Calculated properties

| Crystal | Symmetry | System | Theory | Remark | Result |
|---|---|---|---|---|---|
| cobalt aluminide (CoAl) | Pm-3m | randomly distributed Co_Al substitutional defects, defect site fraction 11.8/100 overall, 24% on Al sites, spin-polarized with FM initial guess | DFT-PBEsol | - | approx. Co share of PDOS(EF) 99 %; approx. Al share of PDOS(EF) 1 % |
| adsorbate-free Cu(111) surface | - | ordered monolayer of the phosphonic acid C12H27O3P (R-PO(OH)2 → RPO3H* + ½ H2, R = dodecyl), 4.55 molecules/nm², 1 per cell | BEEF-vdW on rev-vdW-DF2 geometries | this kind of calculation missed its lab check; such changes were mostly too negative | work function shift ΔΦ on coating -0.87 eV |
| the aqueous equilibrium [NbO(OH)3(H2O)2] + NH3 ⇌ [NbO(NH3)(OH)3(H2O)] + H2O | - | - | LC-ωPBE-D3(BJ)/SMD//B3LYP-D4 with no outer waters | not checked against measurements, and ωB97M-V/SMD's mean absolute error on binding constants is 8.1 log units | log K value for the reaction at 25 °C 4.3 |
| rearranged form of bare β-Si3N4(0001), after replacing 2 N by 3 O at 2.7 places per nm² | - | reaction 2 N(surface) + 3 H2O(g) → 3 O(surface) + 2 NH3(g), 1.50 nm² cell | RPBE//r²SCAN+rVV10 | not checked against measurements; a rebuilt layer, which a real surface needn't reach; its edge-sharing tetrahedra may be unusually reactive | mean reaction energy between zero coverage and this coverage -4.73 eV; average reaction energy from 2.0 per nm² to this coverage -3.83 eV |
| oxygen vacancy near the a-HfO2/a-InGaZnO4 interface | - | a-HfO2 side of interface 1, d = 1.1 Å | TASK | one site in one model; one charge is only metastable; a nearby site is lower; a lower state of another sort isn't counted; a lower structure may be missing; the same calculation in HSE06 missed its lab check | trap energy ET − EV for the +2/+1 transition, with respect to the a-InGaZnO4 valence band 3.06 eV |
| H_i in a-InGaZnO4 | - | sample #7, 168 atoms | DFT (r2SCAN) | a learned potential made the glass; not checked against measurements; the RPA puts such levels lower in energy | depth of the (+1/-1) level below the conduction band edge with each charge state at its most stable site and only the hydride counted at -1 -1.04 eV |
| amorphous In-Ga-O with In:Ga = 1:1 | - | In atom (bonded to 5 O; 3.43 Å from the defect) at an O vacancy (charge +2; the missing O was bonded to 2 In and 1 Ga; nearest metals Ga at 2.5 Å, In at 2.5 Å, In at 2.6 Å, Ga at 2.7 Å and In at 3.4 Å) | LAK on r²SCAN geometries | such values missed their lab check, which had only other elements; a learned potential made the glass | ¹¹⁵In quadrupolar coupling constant C_Q 201 MHz |
| single adatom of W on a one-layer-thick MoS2 sheet | - | - | r²SCAN+rVV10 | this method missed its lab check on barriers; the adatom is metastable, as it's lower once it enters or rearranges the surface; it may sink or react before it hops; assumes that the spin changes freely along the path | activation energy for adatom hopping along the easiest direction 0.490 eV |